Calculated properties

WTi (Cmmm, #65); DFT (r2SCAN); DOS within ~0.2 eV of EF 1.312 states/eV per atom; average vF 4.154 10⁵ m/s
ReWS2Se2 (P-6m2, #187), +0.75% (0001) biaxial strain; r²SCAN+D3(BJ); DOS within ~0.2 eV of EF 0.500 states/eV per atom; strain energy 1.254 meV atom⁻¹; mean in-plane normal stress in the tension-positive convention 1.219 GPa
Au4InGa (C2); DFT (PBE); DOS within ~0.2 eV of EF 0.289 states/eV per atom
MoTiSe4 (P-6m2, #187), under uniaxial strain of -1% in the [0001] direction; GFN1-xTB (tight binding) (remark: doubtful: it relaxed to a cell whose proportions differ from the given one's by over 8%); DOS within ~0.2 eV of EF 0.309 states/eV per atom; strain energy 0.770 meV atom⁻¹; uniaxial stress (tension positive) -0.873 GPa
Hf2S (dihafnium sulfide) (P63/mmc, #194), 8 GPa; DFT (PBE) (remark: doubtful: the average over energy may be far from the value at the Fermi level itself, and can even change the other way); DOS within ~0.2 eV of EF 0.398 states/eV per atom
Li2ZnNbO4 (P-6m2); DFT (r2SCAN); DOS within ~0.2 eV of EF 0.053 states/eV per atom
PdNiB2 (Pmn21), on the lattice of FeNiB2; DFT (PBEsol); DOS within ~0.2 eV of EF 0.333 states/eV per atom
ZnCuLi6 (P-6m2, #187); DFT (PBEsol); DOS within ~0.2 eV of EF 0.398 states/eV per atom
AuInSb2 (R3m, #160); revPBE; DOS within ~0.2 eV of EF 0.659 states/eV per atom; average vF 5.719 10⁵ m/s
BiInCu3Ag (P-6m2, #187); DFT (PBE); DOS within ~0.2 eV of EF 0.333 states/eV per atom
Ag2Sb2O3Se3 (R3, #146), 4 GPa; DFT (PBE); DOS within ~0.2 eV of EF 0.087 states/eV per atom
Ru3Ni (P-6m2), +1% biaxial strain in the (0001) plane; DFT (PBE); DOS within ~0.2 eV of EF 1.027 states/eV per atom; average vF 3.977 10⁵ m/s; strain energy 4.626 meV atom⁻¹; mean in-plane normal stress in the tension-positive convention 5.555 GPa